adsorbed CH$_{2}$NH species on the N-terminated (10-11) facet of ε-phase TaN | optB88-vdW//rev-vdW-DF2 (remark: the same calculation in rev-vdW-DF2 missed its lab check on binding energies) | harmonic free energy of adsorption at 10 Pa (200 °C): -1.96 eV | harmonic free energy of adsorption at 10 Pa (300 °C): -1.68 eV | harmonic free energy of adsorption at 10 Pa (400 °C): -1.41 eV
CHCCHCO adsorbed on Ru(10-11) | optB88-vdW//rev-vdW-DF2 (remark: the same calculation in rev-vdW-DF2 missed its lab check on binding energies) | harmonic free energy of adsorption at 10 Pa (200 °C): -3.40 eV | harmonic free energy of adsorption at 10 Pa (300 °C): -3.07 eV | harmonic free energy of adsorption at 10 Pa (400 °C): -2.75 eV
N$_{2}$ bound to the Si-terminated (210) face of HfSi (unit cell with b < c < a) | r2SCAN+rVV10//rev-vdW-DF2 (remark: the same calculation in rev-vdW-DF2 missed its lab check on binding energies) | harmonic free energy of adsorption at 10 Pa (200 °C): 0.32 eV | harmonic free energy of adsorption at 10 Pa (300 °C): 0.53 eV | harmonic free energy of adsorption at 10 Pa (400 °C): 0.73 eV
C$_{2}$H$_{2}$ adspecies on the Si termination of NiSi$_{2}$(111) | r2SCAN+rVV10//rev-vdW-DF2 (remark: the same calculation in rev-vdW-DF2 missed its lab check on binding energies) | harmonic free energy of adsorption at 10 Pa (200 °C): -0.82 eV | harmonic free energy of adsorption at 10 Pa (300 °C): -0.56 eV | harmonic free energy of adsorption at 10 Pa (400 °C): -0.30 eV
N$_{2}$ adsorbed at the (011) face of PtSi with Si termination (axis convention b < a < c) | r2SCAN+rVV10//rev-vdW-DF2 (remark: the same calculation in rev-vdW-DF2 missed its lab check on binding energies) | harmonic free energy of adsorption at 10 Pa (200 °C): 0.75 eV | harmonic free energy of adsorption at 10 Pa (300 °C): 0.92 eV | harmonic free energy of adsorption at 10 Pa (400 °C): 1.09 eV
AlCl₂F on the Al/Ni-terminated (110) surface of NiAl | optB88-vdW//rev-vdW-DF2 (remark: the same calculation in rev-vdW-DF2 missed its lab check on binding energies) | harmonic free energy of adsorption at 10 Pa (200 °C): -0.53 eV | harmonic free energy of adsorption at 10 Pa (300 °C): -0.27 eV | harmonic free energy of adsorption at 10 Pa (400 °C): -0.01 eV
CH$_{3}$CH$_{2}$CH$_{3}$ adsorbate on the Al/Rh-terminated RhAl(110) facet | rev-vdW-DF2 (remark: this method missed its lab check on binding energies) | harmonic free energy of adsorption at 10 Pa (200 °C): 0.70 eV | harmonic free energy of adsorption at 10 Pa (300 °C): 0.92 eV | harmonic free energy of adsorption at 10 Pa (400 °C): 1.13 eV
CH$_{3}$I on β-Mo$_{2}$N(001) with both Mo and N atoms in the terminating layer | RPBE//rev-vdW-DF2 (remark: the same calculation in rev-vdW-DF2 missed its lab check on binding energies) | harmonic free energy of adsorption at 10 Pa (200 °C): 0.72 eV | harmonic free energy of adsorption at 10 Pa (300 °C): 0.93 eV | harmonic free energy of adsorption at 10 Pa (400 °C): 1.15 eV
Si$_{2}$H$_{6}$ adsorption on Ni-terminated δ-Ni$_{2}$Si(100), axes ordered b < a < c | rev-vdW-DF2 (remark: this method missed its lab check on binding energies) | harmonic free energy of adsorption at 10 Pa (200 °C): -1.71 eV | harmonic free energy of adsorption at 10 Pa (300 °C): -1.43 eV | harmonic free energy of adsorption at 10 Pa (400 °C): -1.15 eV
C$_{2}$H$_{4}$ on the (211) surface of iridium | RPBE//rev-vdW-DF2 (remark: the same calculation in rev-vdW-DF2 missed its lab check on binding energies) | harmonic free energy of adsorption at 10 Pa (200 °C): -0.11 eV | harmonic free energy of adsorption at 10 Pa (300 °C): 0.14 eV | harmonic free energy of adsorption at 10 Pa (400 °C): 0.38 eV
Al(CH3)2Cp adsorbed on Al-terminated γ-TiAl(110) | r2SCAN+rVV10//rev-vdW-DF2 (remark: the same calculation in rev-vdW-DF2 missed its lab check on binding energies; some starts fell apart, so it may be short-lived; the slab's lower magnetic state isn't used) | harmonic free energy of adsorption at 10 Pa (200 °C): 0.19 eV | harmonic free energy of adsorption at 10 Pa (300 °C): 0.50 eV | harmonic free energy of adsorption at 10 Pa (400 °C): 0.79 eV
adsorbed WBr₃ on Si-terminated tetragonal WSi₂(112) | RPBE//rev-vdW-DF2 (remark: the same calculation in rev-vdW-DF2 missed its lab check on binding energies) | harmonic free energy of adsorption at 10 Pa (200 °C): -2.66 eV | harmonic free energy of adsorption at 10 Pa (300 °C): -2.37 eV | harmonic free energy of adsorption at 10 Pa (400 °C): -2.08 eV
Al(C2H5)F2 adsorbed on Al/Co-terminated CoAl(110) | rev-vdW-DF2 (remark: this method missed its lab check on binding energies) | harmonic free energy of adsorption at 10 Pa (200 °C): -0.38 eV | harmonic free energy of adsorption at 10 Pa (300 °C): -0.10 eV | harmonic free energy of adsorption at 10 Pa (400 °C): 0.18 eV
Al(CH$_{3}$)I$_{2}$ on the (111) surface of copper | rev-vdW-DF2 (remark: this method missed its lab check on binding energies) | harmonic free energy of adsorption at 10 Pa (200 °C): -0.91 eV | harmonic free energy of adsorption at 10 Pa (300 °C): -0.65 eV | harmonic free energy of adsorption at 10 Pa (400 °C): -0.39 eV
AlH$_{3}$ adspecies on the Al termination of Al$_{3}$Ta(110) | r2SCAN+rVV10//rev-vdW-DF2 (remark: the same calculation in rev-vdW-DF2 missed its lab check on binding energies) | harmonic free energy of adsorption at 10 Pa (200 °C): -1.18 eV | harmonic free energy of adsorption at 10 Pa (300 °C): -0.93 eV | harmonic free energy of adsorption at 10 Pa (400 °C): -0.68 eV
Si3H8 adsorbed on Si/Ti-terminated C54-TiSi2(131) (axes a < b < c) | rev-vdW-DF2 (remark: this method missed its lab check on binding energies) | harmonic free energy of adsorption at 10 Pa (200 °C): -0.76 eV | harmonic free energy of adsorption at 10 Pa (300 °C): -0.44 eV | harmonic free energy of adsorption at 10 Pa (400 °C): -0.12 eV